Computed values

BEEF-vdW on rev-vdW-DF2 geometries run on bare Co(0001), ordered monolayer of the alkyne C6H10 (R-C≡CH → RCC* + ½ H2, R = butyl), 3.81 molecules per nm², 1 per cell (remark: not checked against measurements; uncertain by about 0.2 μB) finished: coating-induced spin moment change of the ferromagnetic slab = -1.2 μB per molecule
rev-vdW-DF2 run on pristine (111) facet of Ni, ordered monolayer of the thiol C2H6S (R-SH → RS* + ½ H2, R = ethyl), molecules packed at 3.85 per nm², 1 to a cell (remark: not checked against measurements; uncertain by about 0.2 μB) finished: coating-induced spin moment change of the ferromagnetic slab = -0.4 μB per molecule